[PET-OMAD-S (machine-learned potential)] rhombohedral Al₃Ga₅P₈ (space group R3m, rhombohedral) (remark: without LO-TO splitting): highest zone-center phonon frequency = 453 cm⁻¹
[LDA] BeZn2Te3 (space group P3m1): calculated band gap = 1.8 eV
[LDA] Sr2ScO3H (space group I4mm), on the lattice of Sr2AlO3H: calculated band gap = 3.5 eV
[PBEsol] trigonal PbAgLiF₆ (space group P312, trigonal): elastic constant C33 = 43.53 GPa, elastic constant C44 = 5.20 GPa, Poisson's ratio (Hill average) = 0.427, longitudinal speed of sound in a polycrystal = 2.659 km/s, transverse speed of sound in a polycrystal = 0.949 km/s, elastic Debye temperature = 132.3 K
[PET-MAD-S 1.6 (machine-learned potential)] CdInPSe (space group R3m): formation energy = -0.6 eV per atom
[r²SCAN] tetragonal Hg₂SiGeP₄ (space group I-4, tetragonal): lowest optical phonon at the zone centre (negative if imaginary) = 42.52 cm⁻¹
[PBEsol] hexagonal ZnFrI₃ (space group P6₃/mmc, hexagonal) (remark: doubtful): hole mass (harmonic mean over directions) = 0.902 m_e
[r²SCAN] rhombohedral Ga₄B₃Sb₇ (space group R3m, rhombohedral): volume = 24 Å³ per atom